crystal & symmetry & system & method & remark & result \\
\hline
cubic Laves phase YbCo$_2$ & - & - & r²SCAN & 4f moments left out & density of states within about 0.4 eV of the Fermi level 0.860 states/eV per atom; spin polarisation near the Fermi level -72.75 %; largest spin moment on one atom 1.622 μB \\
V$_4$N$_3$ & I4/mmm & (1 0 0) face, 6.1 Å film & HSE06 & - & calculated band gap 0.00 eV \\
NiAl8 & I4/mmm & Si substituting for Al (next to 11 Al and 1 Ni), 1 in 24 & PBEsol & - & density of states within about 0.4 eV of the Fermi level 0.393 states/eV per atom \\
Mg14InBi & P-6m2 & Ag substituting for Mg (next to 1 Bi, 1 In and 10 Mg), 1 in 42 & PBEsol & - & substitution energy -0.23 eV \\
LiBaP & P-6m2 & (11-20) face, 8.7 Å film & HISS & - & calculated band gap 1.28 eV \\
Ti$_{10}$Ga$_3$As$_3$ & P-62m & substitutional Nb impurity at the Ti site (Nb$_{\mathrm{Ti}}$) (next to 2 As, 3 Ga and 10 Ti), 1 in 20 & r²SCAN & - & substitution energy 0.40 eV \\
Y$_2$Au$_2$Bi & P4/mbm & (1 0 0) face, 7.9 Å film & HSE06 & - & calculated band gap 0.00 eV \\
InAl$_3$N$_4$ & Pm & neutral N vacancy (V$_{\mathrm{N}}$) (site 6 of 8), 32-atom cell, from the pure elements & r2SCAN+D3(BJ) & doubtful: it includes the strain energy of another functional's geometry & formation energy 5.24 eV \\